With PBEsol, we obtain for cobalt (space group Fm3̄m) (pure shear stress on the (111) plane in the [1̄1̄2] direction) a distance between the Co-Co neighbours that the load stretches most (at 0% shear strain) of 2.452 Å, a distance between the Co-Co neighbours that the load stretches most (at 1.4% shear strain) of 2.460 Å, a distance between the Co-Co neighbours that the load stretches most (at 3.5% shear strain) of 2.472 Å, a distance between the Co-Co neighbours that the load stretches most (at 7% shear strain) of 2.496 Å, a distance between the Co-Co neighbours that the load stretches most (at 10.5% shear strain) of 2.525 Å and a distance between the Co-Co neighbours that the load stretches most (at 14% shear strain) of 2.558 Å.